Calculated properties

hexagonal GeNiPd in P-62m, #189, (10-10) slab, 5.4 Å thick
functional: r2SCAN meta-GGA
⟨d<sub>NN</sub>⟩: 2.375 angstrom
slab thickness between the outermost nuclei: 3.925 angstrom
minimum nearest-neighbour distance: 2.310 angstrom